Computed values

antiparallel bilayer of H-WTe2 on HfS2 in AbC BaB stacking, stacking sequence read from the bottom up, capital letters denote anions, lattice-matched by strain
functional: r2SCAN+rVV10
remark: not checked against measurements; rough, as the gap is nearly or fully closed
energy relative to AbC AcA stacking: 26.76 meV per unit cell
van der Waals gap (distance between facing atomic planes): 3.421 Å
change in electrostatic potential from the bottom vacuum to the top vacuum: 272.6 mV
ω_shear (rigid layers): 9.1 1/cm
rigid-layer compressional mode frequency: 25.0 1/cm
interlayer charge transfer (electrons moved from the lower to the upper layer): -8.08 ×10¹² cm⁻²